| Formula | Space group | System | Method | Remark | Result |
|---|---|---|---|---|---|
| UAsS(100) | P4/nmm, No. 129 | 7.6 Å thin film | r²SCAN | - | density of states within about 0.2 eV of the Fermi energy 0.698 states/eV per atom; spin polarization near the Fermi level 46.45 %; maximum local spin moment 2.387 Bohr magnetons |
| ZnAg2La(11-20) | R-3m, No. 166 | 9.1 Å thin film | GGA-PBEsol | - | density of states within about 0.2 eV of the Fermi energy 0.765 states/eV per atom |
| Al2NiIr2Ru3 | P4/mmm, No. 123 | - | HISS | - | density of states within about 0.2 eV of the Fermi energy 0.451 states/eV per atom |
| MgTiZn | P4/nmm | (001) surface, 10.3 Å film | GGA-PBEsol | - | density of states within about 0.2 eV of the Fermi energy 0.588 states/eV per atom |
| TaNb2Mo3 | Pmma | (001) surface, 9.6 Å film | r2SCAN+SOC | - | density of states within about 0.2 eV of the Fermi energy 1.150 states/eV per atom |
| TiV2C2 | R-3m | - | r²SCAN | - | density of states within about 0.2 eV of the Fermi energy 0.330 states/eV per atom |
| YNi4Sb2 | P42/mnm | (100) surface, 7.4 Å film | r2SCAN+rVV10 | - | density of states within about 0.2 eV of the Fermi energy 1.201 states/eV per atom |
| Ag3Te2(001) | P-42_1m, No. 113 | 5.1 Å thin film | HSE | - | density of states within about 0.2 eV of the Fermi energy 0.976 states/eV per atom |
| In2ZnSc(001) | Cmcm, No. 63 | 5.0 Å thin film | r²SCAN | doubtful | density of states within about 0.2 eV of the Fermi energy 0.672 states/eV per atom |
| CoFe2Mn | P-6m2, No. 187 | - | vdW-DF-C09 | - | density of states within about 0.2 eV of the Fermi energy 1.415 states/eV per atom; mean Fermi velocity ⟨vF⟩ 2.661 10⁵ m/s; maximum local spin moment 0.001 Bohr magnetons |
| Ni5ZrB2(010) | Immm, No. 71 | 15.2 Å thin film | r2SCAN+rVV10 | - | density of states within about 0.2 eV of the Fermi energy 0.466 states/eV per atom |
| Y4La | R-3m, No. 166 | - | HSE | - | density of states within about 0.2 eV of the Fermi energy 1.329 states/eV per atom |
| LiPdH | P4/mmm | (110) surface, 9.7 Å film | r2SCAN+SOC | - | density of states within about 0.2 eV of the Fermi energy 0.183 states/eV per atom |
| MgIr2Zn6 | - | (11-20) film, about 7 Å thick ({10-10} on the underlying hexagonal axes), with In for the outermost Zn | r²SCAN | - | density of states within about 0.2 eV of the Fermi energy 0.379 states/eV per atom |
| InNb4C2Se(11-20) | P-6m2, No. 187 | 6.5 Å thin film | r²SCAN | - | density of states within about 0.2 eV of the Fermi energy 0.615 states/eV per atom |
| Co3Mn(11-20) | P-6m2, No. 187 | 6.1 Å thin film | GGA-PBEsol | - | density of states within about 0.2 eV of the Fermi energy 1.296 states/eV per atom; spin polarization near the Fermi level -19.60 % |